Calculated properties

According to PET-OMat-S (machine-learned potential), Ag3Co2Ti3 in P-62m has a formation energy from the elements of -0.15 eV per atom.